First-principles data

1. MgZn2Hg2Te5 (space group Cm): PET-OMat-S (machine-learned potential) energy of formation -0.42 eV per atom
2. VRuPdSi3 (space group Pmm2), on the lattice of VRuCoSi3: HSE03 density of states within about 0.2 eV of the Fermi level 0.327 states/eV per atom